Q: What does HSE06 give for a Bi dopant on a Ti site in anatase titanium(IV) oxide (space group I41/amd) (ground-state configuration in each charge state) (remark: not checked against measurements)?
A: The lowest principal value of the elastic dipole (positive if it expands the crystal) (charge -1, Fermi level at the valence band top) is 24.5 eV, the middle principal value of the elastic dipole (positive if it expands the crystal) (charge -1, Fermi level at the valence band top) is 28.1 eV and the highest principal value of the elastic dipole (positive if it expands the crystal) (charge -1, Fermi level at the valence band top) is 28.1 eV.

Q: What does PBE0-D3(BJ)/SMD//B3LYP-D4 give for the aqueous cleavage of the Si-O bond of Si(OH)-O at a corner of the cube Si8O12, whose other corners bear H (a cluster model of SiO2) by OH⁻ (explicit solvation by 3 further H2O, 1 mol dm⁻³ etchant, by an associative mechanism) (remark: this method missed its lab check)?
A: The Gibbs energy barrier at 25 °C (largest rise from the reactants or any minimum reached first) is 73.0 kJ/mol and the log10 of the Eyring rate per bond in s⁻¹ (25 °C, 1 mol/L of etchant) is 0.0.

Task: estimate the LAK on r2SCAN geometries result for an O atom (neighbours Ga at 1.78 Å (which has 3 O), Zn at 1.90 Å (4 O), In at 2.10 Å (5 O); 2.86 Å from the defect) at an O vacancy (charge +1; the missing O was bonded to 1 In and 2 Ga; nearest metals Ga at 1.8 Å, Ga at 1.8 Å, In at 2.3 Å, Zn at 3.1 Å and Ga at 3.4 Å) in amorphous 1:1:2 indium-gallium-zinc oxide (remark: a learned potential made the glass; this form is never the stable one in HSE06).
Answer: net s spin on the atom (in its PAW sphere) 0.003 electrons and net p spin on the atom (in its PAW sphere) 0.048 electrons

Task: estimate the HSE06 ΔSCF on r2SCAN geometries result for the O atom (of those within 4 Å) whose 1s level changes most at an O vacancy (charge 0) in amorphous In-Ga-Zn oxide (In:Ga:Zn = 3:1:1) (remark: not checked against measurements; a learned potential made the glass; some sites may ionize in a larger cell; some sites include a lasting rearrangement of the glass).
Answer: core-level O 1s binding-energy shift (relative to its element's mean in the defect-free film, mean over 16 sites) 0.15 eV, core-level O 1s binding-energy shift (relative to its element's mean in the defect-free film, lowest of 16 sites) -0.56 eV, core-level O 1s binding-energy shift (relative to its element's mean in the defect-free film, highest of 16 sites) 0.78 eV, scatter (1σ) of the core-level O 1s binding-energy shift (over 16 sites) 0.42 eV, core-level O 1s binding-energy shift (relative to its element's mean in the defect-free film, mean over the 3 sites where it's bonded to 3 In) -0.40 eV and core-level O 1s binding-energy shift (relative to its element's mean in the defect-free film, mean over the 3 sites where it's bonded to 3 In and 1 Ga) 0.55 eV

Q: What does HSE06 (relaxed in HSE06) give for oxygen interstitial (O_i) in a-In-Ga-Zn-O with In:Ga:Zn = 2:3:1 (at a site where it rests at charge 0 as a peroxide ion, with O bonded to Ga at 1.94 Å, In at 2.25 Å, Ga at 2.29 Å, and O bonded to In at 2.21 Å, In at 2.35 Å, Fermi level at the conduction band minimum, against ½O2) (remark: a learned potential made the glass; not checked against measurements, and a related check on crystals missed; one site in one model; a lower form of another sort isn't counted)?
A: The formation energy (charge -1) is 0.65 eV.

Task: estimate the ωB97M-V//ωB97X-D3(BJ) result for gaseous WI6 (name: tungsten hexaiodide) (remark: not checked against measurements; far from the other functionals; the neutral has a lower form).
Answer: adiabatic ionization energy (the cation is rearranged) 7.05 eV and adiabatic electron affinity 4.68 eV

Q: What does RPBE on r2SCAN+rVV10 geometries give for single Ti atom on freestanding 1T-PtSe2 monolayer with one Se vacancy in the top Se layer (remark: the same calculation in r2SCAN+rVV10 missed its lab check; a lower state that displaces an atom of the sheet isn't counted)?
A: The binding energy (at its deepest site, against the free atom, positive if bound) is 5.50 eV.

Q: What does ωB97M-V/C-PCM//B3LYP-D4 with no outer waters and a literature proton hydration energy give for the aqueous half-reaction [Sn(H2PO4)(OH)3(H2O)2] + 2 e⁻ ⇌ [Sn(HPO4)(OH)2]²⁻ + 3 H2O (ligand, in any protonation state: phosphate) (remark: the same calculation in ωB97M-V/SMD missed its lab check)?
A: The standard reduction potential vs SHE is -0.05 V.

Q: What does LAK on r2SCAN geometries give for a Zn atom (neighbours O at 1.94, 1.96 and 2.24 Å; H at 1.61 Å; nearest metal Zn at 2.57 Å; 1.61 Å from the defect) at interstitial H (charge -1; as H on metal; nearest metals Zn at 1.6 Å, Zn at 2.0 Å, Ga at 2.5 Å, In at 3.2 Å and In at 3.2 Å) in amorphous 4:2:3 indium-gallium-zinc oxide (remark: such values missed their lab check; a learned potential made the glass; usually not the lowest form at this charge)?
A: The quadrupole coupling C_Q of ⁶⁷Zn is 34.0 MHz and the field-gradient asymmetry η is 0.64.

Q: What does r2SCAN+rVV10//rev-vdW-DF2 give for the SiH3 adlayer on the Si-terminated HfSi(210) surface (b < c < a) (supercell area of 1.07 nm²) (remark: not checked against measurements; at best metastable in rev-vdW-DF2)?
A: The mean formation energy per adsorbate (7.5 per nm², against SiH4(g) and H2(g)) is -0.54 eV and the mean formation energy per adsorbate (9.4 per nm², against SiH4(g) and H2(g)) is -0.09 eV.

Q: What does rev-vdW-DF2 give for the reaction NbH3Cp2* → NbH3(Cp)* + (Cp)* on Si-terminated NbSi2(10-12) (remark: this method puts whole depositions too far uphill; the surface itself rearranges)?
A: The reaction energy (each species adsorbed separately) is -1.43 eV.

Q: What does B2GP-PLYP-D3(BJ)//ωB97X-D3(BJ) give for the gas-phase dissociative ionization e⁻ + Sb(OEt)2 → Sb(OEt)⁺ + OEt + 2 e⁻ (remark: not checked against measurements; a structure keeps a stray imaginary mode)?
A: The thermochemical threshold energy at 0 K is 10.36 eV.

Task: estimate the optB88-vdW//rev-vdW-DF2 result for the dissociation of adsorbed CH3C(O)CCHC(CCH)CH(CH)CH2 into adsorbed CH3C(O)CCHC(CCH)CH(C)CH2 and H on Ru(10-15) (remark: the same calculation in rev-vdW-DF2 missed its lab check).
Answer: activation barrier from the adsorbed reactant 0.40 eV

Q: What does CCSD(T)//ωB97X-D3(BJ) give for the gas-phase dissociative ionization e⁻ + S(OH)(OEt) → S(OEt) + OH⁺ + 2 e⁻ (remark: not checked against measurements)?
A: The thermochemical threshold energy at 0 K is 16.03 eV.

Task: estimate the PBEsol at r2SCAN's lattice result for Si on Hf's site next to Sn on Hf's site in monoclinic HfO2 (space group P21/c) (charge 0, C1 symmetry, local vibrational mode: the 3rd highest of 3) (remark: its lab check passed, but had no case like this; may lie within the host's longitudinal optical band).
Answer: harmonic wavenumber 807 cm-1

Q: What does r²SCAN give for a Ga atom (neighbours O at 1.81, 1.85, 1.85 and 1.87 Å; nearest metal Ga at 3.03 Å; 4.96 Å from the defect) at an O vacancy holding one H (charge 0; as H on metal; the missing O was bonded to 1 In and 3 Ga; nearest metals Ga at 1.9 Å, Ga at 2.1 Å, In at 2.3 Å, Ga at 2.3 Å and In at 3.5 Å) in non-crystalline In-Ga oxide of metal composition In:Ga = 1:5 (remark: a learned potential made the glass; it may ionize in a larger cell; this form is never the stable one in HSE06)?
A: The net s spin on the atom (in its PAW sphere) is 0.007 electrons, the net p spin on the atom (in its PAW sphere) is 0.006 electrons and the net d spin on the atom (in its PAW sphere) is 0.001 electrons.

Task: estimate the PBE0-D3(BJ)//ωB97X-D3(BJ) result for the gas-phase dissociation InBr3(CO) → InBr3 + CO (remark: not checked against measurements).
Answer: bond dissociation energy at 0 K 0.31 eV

Task: estimate the GGA-PBEsol result for the band of the antisymmetric deformation of GeH3 bonded to Ge (4 modes per cell) at the reacting site after the step Ge2H6(g) → GeH3* + GeH3* (at neighbouring atoms of two dimers in one row (bare Ge and bare Ge)) on otherwise H-covered Si(001)-2×1 (2.4 nm² cell) (remark: the product may have lower forms).
Answer: harmonic wavenumber (intensity-weighted mean) 837 cm-1

Q: What does r2SCAN+rVV10 give for an adsorbed Cu monomer on compressively strained Au(111) (3%, biaxial) (remark: this method missed its lab check on metal adatoms)?
A: The adsorption energy from the free atom (negative if bound) is -3.030 eV.

Task: estimate the r²SCAN result for a Ga atom (neighbours O at 1.82, 1.84 and 1.88 Å; nearest metal Ga at 2.85 Å; 1.9 Å from the defect) with the most spin in its sphere at an O vacancy (charge +1; the missing O was bonded to 3 Ga; nearest metals Ga at 1.7 Å, Ga at 1.9 Å, Ga at 2.2 Å, Ga at 3.4 Å and Ga at 3.5 Å) in amorphous In-Ga-Zn oxide (In:Ga:Zn = 1:3:2) (remark: not checked against measurements; a learned potential made the glass; this method's Ga and In couplings were 30 to 70% too small in two measured radicals; the isotropic part lacks core polarization; this form is never the stable one in HSE06).
Answer: isotropic ⁶⁹Ga hyperfine coupling 1467 MHz, principal ⁶⁹Ga hyperfine value (smallest in size) 1400 MHz, principal ⁶⁹Ga hyperfine value (middle in size) 1404 MHz and principal ⁶⁹Ga hyperfine value (largest in size) 1598 MHz

Q: What does RPBE//r2SCAN+rVV10 give for the etch step (*Si)SiCl3 + HCl(g) → *SiH + SiCl4(g) (HCl breaking the last Si-Si back bond; once the site has reacted with 2 HCl) on Si0.5Ge0.5(100)-2×1 capped with one Cl per dimer atom (1.22 nm² supercell) (remark: not checked against measurements; includes the strain of a crowded layer; one random arrangement of the alloy)?
A: The adsorption energy before reaction (negative if bound) is 0.08 eV, the reaction energy (from the separated reactants to the separated products) is -2.75 eV, the reaction energy (from the separated reactants to the adsorbed products, before desorption) is -2.41 eV and the desorption energy of the gaseous product is -0.34 eV.

Task: estimate the r2SCAN ΔSCF result for the O atom (of those within 4 Å) whose 1s level changes most at an O vacancy holding one H (charge -1; with two electrons trapped on metals) in amorphous In-Ga-Zn oxide (In:Ga:Zn = 5:1:6) (remark: not checked against measurements; a learned potential made the glass; most sites may ionize in a larger cell; some sites aren't minima in HSE06; some sites include a lasting rearrangement of the glass; most sites are probably less stable than at charge +1).
Answer: scatter (1σ) of the core-level O 1s binding-energy shift (over 12 sites) 0.47 eV

Task: estimate the r2SCAN ΔSCF on r2SCAN+rVV10 geometries result for a surface W atom (bonded to 10 W, and to C of the adsorbate; 0.1 Å above the adsorbate-free surface's top heavy atom; one of 3 alike) beside reacted AlMe2(OiPr) (split into C4H10AlO (on W) and CH3 (on W)) on bare W(110) (coverage 0.88 per nm²) (remark: its lab check passed, but had no case like this; other products may be lower).
Answer: core-level W 4f7/2 binding energy (from the Fermi level, calibrated to one measured line) 31.25 eV, core-level W 4f7/2 binding-energy shift (relative to the substrate's own line) -0.14 eV, initial-state part of the W 4f7/2 shift (relative to the substrate's own line) 0.04 eV and final-state (screening) part of the W 4f7/2 shift (relative to the substrate's own line) -0.18 eV

Q: What does r2SCAN+rVV10 give for a substrate-free Hf0.5Zr0.5O2 film with a thickness of 8 cation layers, cut parallel to the (101) plane of the polar Pca21 crystal (polarized along c, alternating planes of hafnium and zirconium, 2 oxygen per 37 Å² of each face exchanged for 2 fluorine apiece) (remark: not checked against measurements; includes the effect of the field from its faces' net charge; it may have no barrier to the lower form; only metastable)?
A: The excess stress per face along the cell's 5.04 Å edge (positive if tensile) is -1.78 N/m, the excess stress per face perpendicular to the cell's 5.04 Å edge (positive if tensile) is -1.54 N/m and the magnitude of the shear excess stress per face along the cell's 5.04 Å edge is 0.28 N/m.